Computed values

When KSc2F7 (Cmmm) is calculated with MS-PBEl (remark: doubtful: it includes the strain energy of another functional's geometry), the formation energy is -3.7 eV/atom.